DFT results

formula; symmetry; method; computed minimum direct energy gap [eV]; computed band-gap energy (incl. SOC) [eV]; computed min. direct gap (incl. SOC) [eV]; experimental value
cadmium selenide; P63mc; HSE06; 1.55; 1.41; 1.41; "CdSe (hexagonal, P63mc): band gap = 1.7 eV; CdSe (phase not stated): band gap = 1.8 eV (bulk value)"